Computed values

the zirconium iron platinum antimonide Zr2FePtSb2 (#122) was studied in HSE06 + SOC, where its intrinsic carrier concentration ni at T = 900 K equals 4.5e+16 per cm³.